DFT results

AlGa2InO6 [R3, rhombohedral], (0001) plane strained biaxially by +0.75% by DFT-PBE => strain along the (0001) plane normal -0.515 %
VN [P63mc, hexagonal], (0001) plane strained biaxially by +0.5% by DFT-PBE => strain along the (0001) plane normal -0.401 %